Calculated properties

r2SCAN meta-GGA predicts that the argon interstitial in zircon-type hafnium silicate (remark: the guest may have taken a host atom's site) has a net atomic charge of Ar from Bader analysis, defect charge state +2 of 0.00 e. RPBE on rescaled r²SCAN geometries gives the chlorine interstitial in MoN (molybdenum mononitride) (Pnma) (Cl on the N site with the host atom pushed off it, p(Cl2) = 1 bar, assuming no compound formation) (remark: not checked against measurements; the defect's cell may have distorted, which slightly raises its energy; the small cell strains the interstitial, raising its energy) a log₁₀ solubility of Cl (Cl/host atomic ratio) at 100 °C of -86.5, a log₁₀ solubility of Cl (Cl/host atomic ratio) at 400 °C of -50.2 and a log₁₀ solubility of Cl (Cl/host atomic ratio) at 800 °C of -33.3. r²SCAN+rVV10//rev-vdW-DF2 gives the CHF2 adsorbate on Rh(100) (remark: the same calculation in rev-vdW-DF2 missed its lab check) an E_f [HF(g)/CH4(g)/H2(g) reference] of 1.65 eV. DFT-LDA predicts that perovskite LaLuO3 ((110) film at 0% biaxial strain, space group P-1) (remark: not checked against measurements) has a strain energy E_strain relative to the zero-stress cell of 7.7 meV per formula unit and an average biaxial stress (+ tensile, − compressive) of -0.1 GPa. HSE06 on r²SCAN geometries predicts that a Zn atom (bonded to 4 O at 1.91 to 2.04 Å) in a-Ga-Zn-O (cation ratio Ga:Zn = 1:5) (pristine structure from quench run 5) (remark: such values missed their lab check; a learned potential made the glass; the sign means little, as η is near 1) has a C_Q (e²qQ/h) of ⁶⁷Zn of 20.1 MHz. r2SCAN meta-GGA gives a Zn atom (bonded to 4 O at 1.99 to 2.05 Å) in a-In-Zn-O (cation ratio In:Zn = 1:1) (pristine structure from quench run 7) (remark: such values missed their lab check; a learned potential made the glass) a C_Q (e²qQ/h) of ⁶⁷Zn of -15.5 MHz and an EFG asymmetry parameter η of 0.36. r²SCAN+rVV10//rev-vdW-DF2 gives the reaction SiH3N(CH3)2* → N(CH3)2* + SiH3* on Si-terminated C54-TiSi2(111) precovered with 3.9 (Cp) per nm² (1.82 nm² cell) (remark: the same calculation in rev-vdW-DF2 missed its lab check on clean surfaces' barriers; it may split as it lands; the layer has a lower arrangement that the search missed; the surface itself rearranges; the layer rearranges into a higher form than its reference, and a lower one may exist; getting through the layer probably has a higher barrier) an activation barrier relative to the adsorbed reactant of 1.12 eV. rev-vdW-DF2 predicts that the band of the Si-O stretch of OH bonded to Si (mixed with the motion of the slab's own bonds; the lower in wavenumber of 2 such; 2 modes per cell) at the reacting site after the step O-H* + SiMe2(NMe2)2 → O-SiMe2(NMe2)* + HNMe2 on hydroxylated α-cristobalite SiO2(101) (single silanols, 4.9 OH/nm²) (A_cell = 1.6 nm²) (remark: not checked against measurements; the product may have lower forms) has an integrated IR absorption intensity per cell, polarised along the surface normal of 99 km/mol. r²SCAN on r²SCAN+rVV10 geometries gives a surface Al atom (bonded to 3 N, and to C of the adsorbate; 1.8 Å below the adsorbate-free surface's top heavy atom) beside reacted InMe3 (split into C2H6In (on Al and F) and CH3 (on Al)) on F/AlN(0001) at θ = 0.75 F per surface Al (surface concentration Γ = 1.00 nm⁻²) (remark: the slab has an unscreened polarization field; other products may be lower) a Bader charge on Al in the ground state of 2.39 e and a Bader charge on Al in the core-hole state, including the charge of the hole of 2.56 e. binary-encounter-Bethe (BEB) theory on Hartree-Fock orbitals with an ωB97M-V threshold gives gaseous Cr(CO)4(NMe3) (name: tetracarbonyl(trimethylamine)chromium) (remark: not checked against measurements; its ionization threshold is unsure) a maximum total EI cross section of 23.8 Å² and an energy of the electron-impact ionisation cross-section maximum of 91 eV. transition-state theory on r²SCAN+rVV10 gives the isolated Mg adatom on Cu(111) at an A step (square microfacet) (remark: this method missed its lab check on barriers; the prefactor is assumed, and may be tenfold off) an exchange rate per path for step descent at 25 °C of 380 s⁻¹, an exchange rate per path for step descent at 100 °C of 34000 s⁻¹, an exchange rate per path for step descent at 250 °C of 5.7e+06 s⁻¹ and an exchange rate per path for step descent at 400 °C of 9.8e+07 s⁻¹. TASK on r²SCAN geometries predicts that the P63mc phase of InN incorporating 2.0×10²¹ C atoms per cm³ in place of 6.25% of its In atoms (periodic array of neutral dopants, undoped r2SCAN lattice, site symmetry m, no SOC) (remark: the same calculation in HSE06 missed its lab check; the host is distorted throughout the cell) has a computed doped-minus-undoped band gap difference using the host-like band edges of -0.146 eV.